Simulation summary

## P-31m SrSb2O6(10-12) on Fm-3m SrO(100)
r2SCAN+rVV10 with HSE06 band edges results
valence-band offset (SrSb$_2$O$_6$ minus SrO): -1.81 eV
conduction-band offset (SrSb$_2$O$_6$ minus SrO): -1.73 eV

## fcc Cu(111) deposited on cubic K$_2$Se(111), coincidence cell 2
r2SCAN+rVV10 results
remark: this method failed a lab check: work of separation
interfacial work of separation: 0.422 J/m2